crystal	space group	system	method	result
wurtzite cadmium selenide	-	inner-shell 3d electrons of Cd atoms, reference: cadmium, in space group 194	r2SCAN	core-electron binding energy (CEBE) measured from the VB top 404.27 eV; ΔBE -0.93 eV; initial-state shift -1.97 eV; final-state contribution to the core-level shift 1.04 eV
lanthanum oxyorthosilicate	P21/c	inner-shell 2p3/2 electrons of Si atoms	HSE06	core-electron binding energy (CEBE) measured from the VB top 98.11 eV
inverse perovskite Ba3GeO	Pnma	inner-shell 3d5/2 electrons of Ge atoms	HSE06	core-electron binding energy (CEBE) measured from the VB top 27.25 eV
chalcopyrite silver aluminum sulfide	-	inner-shell 3d5/2 electrons of Ag atoms	HSE06	core-electron binding energy (CEBE) measured from the VB top 364.63 eV
R-niobium pentoxide	-	inner-shell 1s electrons of O atoms	HSE06	core-electron binding energy (CEBE) measured from the VB top 526.74 eV
CaNi4O8	R-3m	inner-shell 2p3/2 electrons of Ca atoms	r2SCAN+U	core-electron binding energy (CEBE) measured from the VB top 346.91 eV
barium zincate	P3121	inner-shell 2p electrons of Zn atoms, reference: zinc, in space group 194	r2SCAN	core-electron binding energy (CEBE) measured from the VB top 1019.80 eV; ΔBE -2.00 eV; initial-state shift -3.81 eV; final-state contribution to the core-level shift 1.81 eV
SrGd2O4	Pnma	O 1s core level, reference: IrO2, in space group 136	r2SCAN	core-electron binding energy (CEBE) measured from the VB top 527.49 eV; ΔBE -2.51 eV; initial-state shift -3.89 eV; final-state contribution to the core-level shift 1.39 eV
CaO4Sr3	Cmmm	inner-shell 2p3/2 electrons of Ca atoms	HSE06	core-electron binding energy (CEBE) measured from the VB top 343.00 eV
In2Se3	P-3m1	In 3d core level, reference: indium, in space group 139	r2SCAN	core-electron binding energy (CEBE) measured from the VB top 443.84 eV; ΔBE -0.06 eV; initial-state shift -0.76 eV; final-state contribution to the core-level shift 0.70 eV
monocalcium aluminate	P21/m	inner-shell 2p electrons of Al atoms, reference: aluminium, in space group 225	r2SCAN	core-electron binding energy (CEBE) measured from the VB top 71.88 eV; ΔBE -0.82 eV; initial-state shift -3.23 eV; final-state contribution to the core-level shift 2.41 eV
chalcopyrite ZnSnAs2	I-42d	Zn 2p core level, reference: zinc, in space group 194	r2SCAN	core-electron binding energy (CEBE) measured from the VB top 1021.46 eV; ΔBE -0.34 eV; initial-state shift -0.90 eV; final-state contribution to the core-level shift 0.56 eV
magnesium sulfide	F-43m	inner-shell 2p3/2 electrons of Mg atoms	HSE06	core-electron binding energy (CEBE) measured from the VB top 48.29 eV
BGaO4Sr	Pccn	inner-shell 3d5/2 electrons of Sr atoms	HSE06	core-electron binding energy (CEBE) measured from the VB top 129.39 eV
rock-salt chromium nitride	-	inner-shell 1s electrons of N atoms	HSE06	core-electron binding energy (CEBE) measured from the VB top 395.29 eV
Bi2Ga4O9	Pbam	O 1s core level, reference: IrO2, in space group 136	r2SCAN	core-electron binding energy (CEBE) measured from the VB top 528.22 eV; ΔBE -1.78 eV; initial-state shift -3.30 eV; final-state contribution to the core-level shift 1.52 eV
cesium hypophosphite	Pnma	inner-shell 3d5/2 electrons of Cs atoms	HSE06	core-electron binding energy (CEBE) measured from the VB top 717.90 eV
MnPS3	C2/m	P 2p core level, reference: CoP, in space group 62	r2SCAN	core-electron binding energy (CEBE) measured from the VB top 130.92 eV; ΔBE 1.42 eV; initial-state shift 0.46 eV; final-state contribution to the core-level shift 0.96 eV
F6VZr	Fm-3m	inner-shell 2p3/2 electrons of V atoms	HSE06	core-electron binding energy (CEBE) measured from the VB top 511.32 eV
AgAlMg2Se4	I-42m	inner-shell 3d electrons of Se atoms, reference: 2H-NbSe2, in space group 194	r2SCAN	core-electron binding energy (CEBE) measured from the VB top 53.28 eV; ΔBE 0.18 eV; initial-state shift -0.92 eV; final-state contribution to the core-level shift 1.10 eV
antifluorite magnesium germanide	-	inner-shell 2p3/2 electrons of Mg atoms	HSE06	core-electron binding energy (CEBE) measured from the VB top 50.16 eV
GeAsSe	Pnna	Ge 3d core level, reference: germanium, in space group 227	r2SCAN	core-electron binding energy (CEBE) measured from the VB top 29.33 eV; ΔBE -0.03 eV; initial-state shift -0.24 eV; final-state contribution to the core-level shift 0.21 eV
O4Sn2Ti	P42/mbc	inner-shell 2p electrons of Ti atoms, reference: titanium, in space group 194	r2SCAN	core-electron binding energy (CEBE) measured from the VB top 456.34 eV; ΔBE 2.54 eV; initial-state shift 1.47 eV; final-state contribution to the core-level shift 1.07 eV
cubic B7ClCu3O13	-	inner-shell 2p3/2 electrons of Cl atoms	HSE06	core-electron binding energy (CEBE) measured from the VB top 194.84 eV